Task: estimate the DFT (r2SCAN) result for γ-lithium metaborate.
Answer: G 121 GPa and Young modulus 294 GPa

Q: What does DFT (r2SCAN) give for Hf4CN [Imma]?
A: The G is 48 GPa and the Young modulus is 131 GPa.

Q: What does r²SCAN+U give for FePO4·H2O [C2/c, monoclinic]?
A: The G is 45 GPa and the Young modulus is 113 GPa.

Task: estimate the DFT (r2SCAN) result for Sc3ReO [Cmcm].
Answer: G 58 GPa and Young modulus 152 GPa

Q: What does r²SCAN+rVV10 give for TiMoC2 [R-3m, rhombohedral]?
A: The G is 222 GPa and the Young modulus is 539 GPa.

Task: estimate the DFT (r2SCAN) result for ordered Sc0.25Al0.75N [Amm2, orthorhombic].
Answer: G 88 GPa and Young modulus 229 GPa

Task: estimate the DFT (r2SCAN) result for CaRh6As4 [P-6m2, hexagonal].
Answer: G 67 GPa and Young modulus 179 GPa

Task: estimate the DFT (r2SCAN) result for BaPt3Cu2 [P6/mmm, hexagonal].
Answer: G 62 GPa and Young modulus 162 GPa

Task: estimate the DFT (PBEsol) result for HfFeSi [Pnma, orthorhombic].
Answer: G 104 GPa and Young modulus 266 GPa

Task: estimate the r²SCAN+rVV10 result for Na6Sn2Se7 [C2/c, monoclinic].
Answer: G 10 GPa and Young modulus 25 GPa

Task: estimate the DFT (r2SCAN) result for Sr2Ga3Ge [Fmmm, orthorhombic].
Answer: G 44 GPa and Young modulus 103 GPa

Task: estimate the r²SCAN+rVV10 result for Mo2Te3Se [P3m1].
Answer: G 31 GPa and Young modulus 75 GPa

Task: estimate the DFT (r2SCAN) result for Fe2Zn3 [I4/mmm, tetragonal].
Answer: G 46 GPa and Young modulus 122 GPa

Q: What does r²SCAN+rVV10 give for Ba2CdS3 [Pnma, orthorhombic]?
A: The G is 26 GPa and the Young modulus is 66 GPa.

Task: estimate the DFT (r2SCAN) result for LaCuSi [P63/mmc, hexagonal].
Answer: G 48 GPa and Young modulus 121 GPa

Task: estimate the DFT (r2SCAN) result for AcAl3 [P63/mmc, hexagonal].
Answer: G 38 GPa and Young modulus 95 GPa

Q: What does DFT (r2SCAN) give for ZrGe2O6 [C2/c]?
A: The G is 46 GPa and the Young modulus is 117 GPa.

Q: What does r²SCAN+rVV10 give for Sm2ZrS5 [Pnma, orthorhombic]?
A: The G is 48 GPa and the Young modulus is 123 GPa.

Task: estimate the r²SCAN+rVV10 result for Ag2CdGeTeSe3 [P1, triclinic].
Answer: G 12 GPa and Young modulus 32 GPa

Q: What does r²SCAN+rVV10 give for C4N5S3 [P-1]?
A: The G is 9 GPa and the Young modulus is 24 GPa.

Task: estimate the DFT (r2SCAN) result for ZnGeTeO6 [P312].
Answer: G 67 GPa and Young modulus 175 GPa

Q: What does DFT (r2SCAN) give for La2CuAl7 [P4mm, tetragonal]?
A: The G is 51 GPa and the Young modulus is 127 GPa.

Q: What does DFT (r2SCAN) give for Sr2NdMn2O7 [I4/mmm, tetragonal]?
A: The G is 90 GPa and the Young modulus is 228 GPa.

Q: What does DFT (r2SCAN) give for A15 V3Co?
A: The G is 120 GPa and the Young modulus is 307 GPa.